Computed values

compound & case & theory & remark & net Rh growth per cycle (300 °C) [atoms/nm²] & net Rh growth per cycle (400 °C) [atoms/nm²] \\
\hline
thermal ALD of Rh on Rh(111) from [RhCl(PF3)2]2, then AlH3(N(CH3)3) & doses: 10 Pa for 2 s then 100 Pa for 10 s, with 5 s purges & a mean-field microkinetic model on rev-vdW-DF2 (worse than guessing on published processes) & this model missed its lab check; saturation is unsure, as dense layers rebuild the surface; unlimited, CVD-like growth from an endless supply of gas, off the film's composition, with solid C favoured; the co-reactant alone keeps depositing its own metal & 81 & 63 \\